hybrid DFT (HSE06) run on N-doped amorphous Ga-Zn-O (one N_O, Ga:Zn = 2:1), in place of an O atom that had three Ga nearest neighbors at 1.87, 1.90 and 1.94 Å (remark: a learned potential made the glass; not checked against measurements, and a related check on crystals missed; one site in one model) finished: reaction energy of filling the O vacancy (negative if favourable) (from ½N2, charge 0 when empty and -1 when filled, Fermi level at the conduction band minimum) = -1.43 eV, reaction energy of filling the O vacancy (negative if favourable) (from ½N2, charge +2 when empty and -1 when filled, Fermi level at the conduction band minimum) = -2.75 eV
RPBE//r2SCAN+rVV10 run on bare beta-Ga2O3(010), reaction Ga(OCH3)3* + 3 H* (on O) → Ga vacancy holding 3 H + Ga(OCH3)3(g) at a top Ga atom (originally bonded to 3 O), 1.37 nm^2 surface supercell (remark: not checked against measurements; the surface is metastable, as it has a lower form) finished: desorption energy of the etch product = 1.90 eV
transition-state theory on RPBE//r2SCAN+rVV10 run on β-Si3N4(0001) bearing 6.0 NH2 groups and 6.0 NH groups per nm², reaction N-SiH2Cl* + NH3 → N-SiH2(NH2)* + HCl (co-reactant's ligand exchange; following N-H* + SiH2Cl2 → N-SiH2Cl* + HCl; the grafted Si is bonded to one NH of the surface), periodic surface cell, 1.50 nm² (remark: r2SCAN+rVV10 missed its lab check on barriers; the products lie above the transition state) finished: log10 of the rate of crossing the barrier in s⁻¹ (from the gas at 1 Torr, per free site, 100 °C) = -6.8, log10 of the rate of crossing the barrier in s⁻¹ (from the gas at 1 Torr, per free site, 200 °C) = -4.9, log10 of the rate of crossing the barrier in s⁻¹ (from the gas at 1 Torr, per free site, 300 °C) = -3.7, log10 of the rate of crossing the barrier in s⁻¹ (from the gas at 1 Torr, per free site, 400 °C) = -2.8
optB88-vdW//r2SCAN+rVV10 run on clean (110) surface of tungsten, reaction MoCl5 → MoCl4* + Cl* at a full inhibitor layer of benzenethiol (bound by PhSH → C6H5* + S* + ½ H2; 2.0 per nm²), less one molecule per cell,, simulation cell cross-section 1.48 nm² (remark: not checked against measurements) finished: reaction energy (from the separated reactants to the adsorbed products) = -5.71 eV
harmonic transition-state theory on RPBE//rev-vdW-DF2 run on step from cyclo[C(CHCH2)CHCHCHCH]* and O* (initial state) to cyclo[C(CHCH)CHCHCHCH]* and OH* (final state) on the Co(0001) facet finished: log10 of the forward rate constant in s⁻¹ (200 °C, per site at unit coverages) = 2.6, log10 of the forward rate constant in s⁻¹ (300 °C, per site at unit coverages) = 4.5, log10 of the forward rate constant in s⁻¹ (400 °C, per site at unit coverages) = 5.8, log10 of the backward rate constant in s⁻¹ (300 °C, per site at unit coverages) = 6.6
r2SCAN+rVV10 run on Mn_Hf defect in a free-standing 1T-HfS2 monolayer (remark: a lower bound, as the guest's own compounds aren't counted; not checked against measurements) finished: formation energy when neutral (Hf-rich, with Mn from α-Mn) = 3.45 eV, formation energy when neutral (S-rich, with Mn from α-Mn) = -1.76 eV
r2SCAN with a full core hole run on low-density amorphous structure of InGaZnO4 at 5.53 grams per cubic centimetre, O atom (of a hydroxyl; neighbours Ga at 1.87 Å (which has 4 O), In at 2.22 Å (6 O); H at 0.980 Å; 0.98 Å from the defect) at interstitial H (charge +1; as a hydroxyl; nearest metals Ga at 2.4 Å, In at 2.7 Å, Ga at 2.8 Å, Zn at 2.9 Å and Ga at 2.9 Å), 1 eV broadening applied, energy calibrant: measured ZnO peak (remark: not checked against measurements; a learned potential made the glass) finished: peak cross-section of the O K-edge absorption (the only peak) = 1.43 Mb
DD-PBE0 on HSE06 geometries run on baddeleyite (zirconia), Zr self-interstitial, charge -1, spin 1/2, about C1 symmetry, nucleus: Zr with 7 O at 2.10 to 2.36 Å and 1 Zr at 2.63 Å, 5.11 Å from the atom with the most spin (remark: hardly checked against measurements for such a metal; the orbital term is left out, and may be large; the isotropic part lacks core polarization) finished: axial ⁹¹Zr hyperfine coupling b (A∥ = a + 2b) = -5.99 MHz